Calculated properties

- ZrO$_2$:Zn (3.12 cat%) in the monoclinic P21/c phase with compensating V_O on 1.56% of sites, clamped to the polar phase's (001) plane at +2% biaxial strain, in its own lowest orientation, one quasi-random Zr31ZnO63 cell: DFT-LDA (remark: not checked against measurements) shortest pseudocubic lattice parameter 5.109 angstrom, middle pseudocubic lattice parameter 5.114 angstrom, longest pseudocubic axis 5.310 angstrom
- a-InGaO (In:Ga = 2:1), O atom (neighbours In at 2.08 Å (which has 5 O), In at 2.11 Å (5 O), In at 2.18 Å (6 O); 2.24 Å from the defect) at an O vacancy (charge +2; the missing O was bonded to 3 In; nearest metals In at 2.2 Å, In at 2.3 Å, In at 2.5 Å, In at 3.4 Å and In at 3.4 Å): LAK ΔSCF on r2SCAN geometries (remark: not checked against measurements; a learned potential made the glass; without the cell's charged background, about 0.2 eV higher per unit of positive charge) O 1s core-level binding energy shift relative to the O average in the defect-free film 0.52 eV
- transition state for the gas-phase protolysis reaction Sn(CH$_3$)$_4$ + CH$_3$CH$_2$OH → Sn(CH$_3$CH$_2$O)(CH$_3$)$_3$ + CH$_4$, singlet path: ωB97X-D3(BJ) breaking Sn–C bond length 2.53 angstrom, breaking-bond Sn-C MBO 0.54, breaking H–O bond length 1.17 angstrom, breaking-bond H-O MBO 0.49, incipient Sn–O bond distance 2.23 angstrom, MBO of the forming Sn–O bond 0.41
- SiH(OSiH$_3$)(SiH$_3$)-SiH$_3$ cluster model of Si native oxide with its Si-Si bond oxidized by H$_2$O$_2$ and HF in aqueous solution, 3 further explicit waters, etchant at 1 mol/L, its parts already together, multistep oxidation: r2SCAN-D4/SMD//B3LYP-D4 (remark: this method missed its lab check) ΔG$_{RC}$ relative to isolated reactants (T = 25 °C) 28.3 kJ/mol, ΔG(INT) vs. separated reactants (adduct, 25 °C) 67.9 kJ/mol, G$_{rel}$ of TS2 (Si–O formation, Si–Si and O–O scission, 2 × H transfer, 25 °C, zero at isolated reactants) 60.1 kJ/mol, relative free energy of the product complex (PC) at 25 °C, with the sum of the isolated reactants set to zero -493.0 kJ/mol
- unmodified platinum (111), ordered monolayer of the alkyne C14H26 (R-C≡CH → RCC* + ½ H2, R = dodecyl), 4.28 molecules per nm², 2 per cell: rev-vdW-DF2 number of gauche defects in the tails 0 per cell, average number of bonds between adsorbate and surface, N$_b$ 4.5 per molecule, average C(molecule)–Pt(surface) bond distance 2.10 angstrom
- silicon dangling bond back-bonded to three silicon atoms near the interface of HfO$_2$ with Si(001), 0.7 Å into the Si from interface 2, the lower (001) face of Si against HfO2, total charge 0, reaction: Si-F + H2O → Si-OH + HF: r2SCAN+rVV10 (remark: one path at one site in one model; an end point may not be fully relaxed; more than one step, with one saddle converged; the path dips below its end; not checked against measurements) activation energy of the reverse reaction 0.54 eV
- the gas-phase silylation SiH2I2 + SiH2Cl2 → SiH2ISiHCl2 + HI: transition-state theory with Eckart tunneling on CCSD(T)//ωB97X-D3(BJ) (remark: not checked against measurements; its basis overbinds saddles with such heavy atoms, so the barrier is probably too low) common logarithm of the high-pressure limiting rate coefficient in cm³ molecule⁻¹ s⁻¹ at 100 °C -45.4, common logarithm of the high-pressure limiting rate coefficient in cm³ molecule⁻¹ s⁻¹ at 200 °C -38.9, common logarithm of the high-pressure limiting rate coefficient in cm³ molecule⁻¹ s⁻¹ at 300 °C -34.6, common logarithm of the high-pressure limiting rate coefficient in cm³ molecule⁻¹ s⁻¹ at 400 °C -31.5
- single In-for-Co substitution in the surface plane of CoSi$_2$(110) with mixed Co/Si termination, In relaxes off the site: rev-vdW-DF2 Δz of In from the topmost clean-surface atoms (positive outward) 1.05 angstrom, In displacement from the ideal lattice site 1.05 angstrom, shortest In–Si distance 2.80 angstrom, Bader effective charge of In 0.27 e, maximum displacement of the host atoms 0.35 angstrom
- edge-site Si–H bond scission of SiH–H by NH$_2$O⁻ in aqueous solution, modelled with a ten-atom silicon cage capped by H as on a (100) face, 3 further explicit waters, etchant at 1 mol/L, associative path: ωB97M-V/C-PCM//B3LYP-D4 (remark: this method missed its lab check) ΔG$_{RC}$ relative to isolated reactants (T = 25 °C) 36.5 kJ/mol, ΔG(INT) vs. separated reactants (adduct, 25 °C) -2.9 kJ/mol, Gibbs free energy ΔG at 25 °C of the second transition state, in which the Si–H bond breaks and hydrogen is transferred, referenced to infinitely separated reactants 65.8 kJ/mol, relative free energy of the product complex (PC) at 25 °C, with the sum of the isolated reactants set to zero -64.9 kJ/mol
- a-InGaO (In:Ga = 1:5), O atom (bonded to 3 Ga; 2.94 Å from the defect) at interstitial H (charge -1; as H on metal; nearest metals Ga at 1.9 Å, In at 1.9 Å, Ga at 3.0 Å, Ga at 3.2 Å and Ga at 3.5 Å): LAK on r2SCAN geometries (remark: such values missed their lab check; a learned potential made the glass; usually not the lowest form at this charge) C_Q(¹⁷O) 6.52 MHz
- amorphous In-Zn oxide (In:Zn = 2:1), O atom (bonded to 3 In; 2.73 Å from the defect) at an O vacancy with one H 2.5 Å away (charge -1; as H on metal; the missing O was bonded to 4 In; the metals nearest to the vacant site are In at 1.6 Å, In at 1.9 Å, In at 2.4 Å, In at 2.6 Å and Zn at 3.6 Å): HSE06 on r2SCAN geometries (remark: such values missed their lab check; a learned potential made the glass; it may ionize in a larger cell; metals trap two of the electrons, and in HSE06 such forms are almost never as stable as charge +1) C_Q(¹⁷O) 3.98 MHz
- a-InGaO (In:Ga = 1:2), O atom (bonded to 1 In and 2 Ga; 2.66 Å from the defect) at an O vacancy (charge +2; the missing O was bonded to 3 Ga; nearest metals Ga at 1.8 Å, Ga at 2.1 Å, Ga at 2.8 Å, In at 3.1 Å and Ga at 3.5 Å): LAK on r2SCAN geometries (remark: such values missed their lab check; a learned potential made the glass) C_Q(¹⁷O) -6.28 MHz